Within LAK, Hf₄CuSi₄ (C2/m) (r2SCAN-relaxed structure, b < c < a) is found to have an average Fermi velocity of 5.09 ×10⁵ m/s.
Within LAK, tetragonal TaNi₃ (r2SCAN-relaxed structure) is found to have an average Fermi velocity of 5.15 ×10⁵ m/s.
W3Ni2N (P4132) (r2SCAN structure) was studied in r2SCAN, where its average Fermi velocity equals 1.90 ×10⁵ m/s.
HfPdGe (P21/m) (r2SCAN structure, axes b < a < c) was studied in r2SCAN with spin–orbit coupling, where its average Fermi velocity equals 3.07 ×10⁵ m/s.
La₂B₃Cl (P6̄m2) (r2SCAN-relaxed structure) was studied in PBEsol, where its average Fermi velocity equals 2.35 ×10⁵ m/s.
LaNi₉Si₂ (I4₁/amd) (r2SCAN-relaxed structure) was studied in HSE06, where its average Fermi velocity equals 4.25 ×10⁵ m/s.
Nb₂Be₁₇ (R3̄m) (r2SCAN-relaxed structure) was studied in r2SCAN, where its average Fermi velocity equals 6.12 ×10⁵ m/s.
Ni₂TaGa (Fm3̄m) (r2SCAN-relaxed structure) was studied in LAK (remark: the lattice has imaginary phonons at 295 K in one or more functionals), where its average Fermi velocity equals 4.42 ×10⁵ m/s.
Within r2SCAN with spin–orbit coupling, NbIr3 (Pm-3m) (r2SCAN structure) is found to have an average Fermi velocity of 7.46 ×10⁵ m/s.
Within PBEsol, SrRh₂P₂ (I4/mmm) (r2SCAN-relaxed structure) is found to have an average Fermi velocity of 5.19 ×10⁵ m/s.
Within r2SCAN with spin–orbit coupling, CaPdPb (P6̄2m) (r2SCAN-relaxed structure) is found to have an average Fermi velocity of 5.26 ×10⁵ m/s.
Within LAK, sodium thallide (Cmcm) (crystal structure from r²SCAN, lattice constants ordered c < b < a) is found to have an average Fermi velocity of 7.77 ×10⁵ m/s.
Within LAK, BaCd₁₁ (I4₁/amd) (r2SCAN-relaxed structure) is found to have an average Fermi velocity of 8.50 ×10⁵ m/s.
Within HSE06, BaMg₂Sn₂ (P4/nmm) (r2SCAN-relaxed structure) is found to have an average Fermi velocity of 10.3 ×10⁵ m/s.
Within r2SCAN with spin–orbit coupling, Lu₃Ni₂Ge₃ (Cmcm) (r2SCAN-optimized geometry with lattice parameters a < b < c) is found to have an average Fermi velocity of 4.47 ×10⁵ m/s.
magnesium plumbide (Pnma) (relaxed using the r2SCAN functional, b the shortest axis and c the longest) was studied in PBEsol, where its average Fermi velocity equals 7.44 ×10⁵ m/s.
Within PBEsol, Ta₂OsB₂ (P4/mnc) (r2SCAN-relaxed structure) is found to have an average Fermi velocity of 3.60 ×10⁵ m/s.
LuZn₁₂ (I4/mmm) (r2SCAN-relaxed structure) was studied in r2SCAN with spin–orbit coupling, where its average Fermi velocity equals 11.2 ×10⁵ m/s.
Pd₁₃Tl₉ (P3̄m1) (r2SCAN-relaxed structure) was studied in r2SCAN, where its average Fermi velocity equals 5.40 ×10⁵ m/s.
TiP-type zirconium monoarsenide (r2SCAN-relaxed structure) was studied in PBEsol, where its average Fermi velocity equals 4.61 ×10⁵ m/s.
Within r2SCAN, beta-Ni₃Sb (Fm3̄m) (r2SCAN-relaxed structure) (remark: the lattice has imaginary phonons at 295 K in one or more functionals) is found to have an average Fermi velocity of 5.80 ×10⁵ m/s.
Li₂BaMg₂Ge₂ (R3̄m) (r2SCAN-relaxed structure) was studied in HSE06 (remark: its Fermi surface is small, so slight doping could change this greatly), where its average Fermi velocity equals 2.53 ×10⁵ m/s.
LaAu2Si2 (I4/mmm) (r2SCAN structure) was studied in LAK, where its average Fermi velocity equals 8.63 ×10⁵ m/s.
Within r2SCAN, divanadium phosphide (Pnma) (relaxed using the r2SCAN functional, b the shortest axis and c the longest) is found to have an average Fermi velocity of 3.36 ×10⁵ m/s.